formula, case, method, remark, result
Rh deposition on an Rh(111) substrate by thermal ALD with sequential exposures to Rh(CH2CHCH2)(CO)2 and then O2, "doses: 10 Pa for 2 s then 100 Pa for 10 s, with 5 s purges", a mean-field microkinetic model on r2SCAN+rVV10//rev-vdW-DF2 (worse than guessing on published processes), "this model missed its lab check; the model has no sink for the precursor's carbon, so any that stays limits growth; the slab's lower magnetic state isn't used; self-limited growth, with solid C favoured", net growth per cycle (GPC) of Rh at 200 °C 3.8 atoms/nm²
Br + Pb system (two neutral atoms in free space), lowest electronic state found, scalar-relativistic r2SCAN, -, gap from the lowest to the next electron configuration found with the atoms 0.8 Å apart 0.31 eV; gap from the lowest to the next electron configuration found with the atoms 0.9 Å apart 0.90 eV
gas-phase ligand-exchange reaction HfF4 + AlI3 → HfF3I + AlFI2, -, r2SCAN-D4//ωB97X-D3(BJ), not checked against measurements, Δ_rH(298 K) 3.5 kJ/mol
amorphous InGaZnO_x (In/Ga/Zn molar ratio 1/3/2), "O atom (bonded to 3 Ga; 2.85 Å from the defect) at an O vacancy holding two H (charge +2; as one H on metal and a hydroxyl; the missing O was bonded to 1 In, 1 Ga and 2 Zn; nearest metals Ga at 1.7 Å, Zn at 2.1 Å, Zn at 2.3 Å, In at 2.8 Å and Ga at 3.5 Å)", HSE06 on r2SCAN geometries, such values missed their lab check; a learned potential made the glass, nuclear quadrupole coupling constant C_Q of ¹⁷O 6.45 MHz